Compound & Symmetry & Functional & Calculated band-gap energy [eV] \\
\hline
Cu3SrSe3 & R-3, no. 148 & hybrid DFT (HSE06) & 0.00 \\
MgBa2H6 & P-3m1, no. 164 & DD-r2SCANH with spin-orbit coupling & 4.78 \\